With DFT-PBEsol, we obtain for a single Ir adatom at an In-substituted B-type step of Ir(111), with every second edge atom replaced by In (remark: the same calculation in r2SCAN+rVV10 missed its lab check on metal adatoms; the adatom is metastable, as it's lower once it enters or rearranges the surface; the added element's arrangement is assumed) an adsorption energy at the step's foot, from the free atom (negative if bound) of -7.212 eV. With r2SCAN+rVV10, we obtain for Cu/Cu(100), single adatom at a close-packed step with alternating Cu and Co edge atoms (remark: this method missed its lab check on metal adatoms; the added element's arrangement is assumed) an adsorption energy at the step's foot, from the free atom (negative if bound) of -3.924 eV.